Simulation summary

BaPdSc2Se6 (C2/m); r²SCAN+rVV10; formation energy from the elements: -1.43 eV per atom
Th4Mn2P3N4 (#139); r²SCAN; formation energy from the elements: -1.53 eV per atom
BaSe2 (#140); HSE06; formation energy from the elements: -1.55 eV per atom
TiFeCsO4 (#46); r²SCAN; formation energy from the elements: -2.46 eV per atom
NbScSe2 (#194), without spin polarization; r²SCAN; formation energy from the elements: -1.20 eV per atom
Mn2Bi2Se5 (#166); r²SCAN; formation energy from the elements: -0.64 eV per atom
GdKTe2 (#166); r²SCAN; formation energy from the elements: -1.65 eV per atom
Fe2Si (#63); r²SCAN; formation energy from the elements: -0.14 eV per atom; vs measured: Fe2Si (phase not stated): formation enthalpy = -77.9 kJ/mol
Zr2Pt3Zn (P4/mmm); r²SCAN; formation energy from the elements: -0.92 eV per atom
RhCo4Fe4 (#127); r²SCAN; formation energy from the elements: -0.18 eV per atom
Tl3CoCl6 (P21/c); r²SCAN+U; formation energy from the elements: -1.05 eV per atom
B20 OsSi; r²SCAN; formation energy from the elements: -0.38 eV per atom; vs measured: formation enthalpy = -65.2 kJ/mol, or -0.338 eV/atom (298 K)